Computed values

| Formula | Symmetry | Theory | Volume [Å^3/atom] |
|---|---|---|---|
| monoclinic ordered Hf0.5Zr0.5O2 | P2_1/m | DFT (r2SCAN) | 10.0 |
| rhombohedral MnZrCl6 | R-3 | r²SCAN+U | 24.8 |
| tetragonal YPd2Pt | P4_2/mmc | DFT (r2SCAN) | 17.2 |
| triclinic Cs5BiSnTe3 | P1 | hybrid DFT (HSE06) | 57.2 |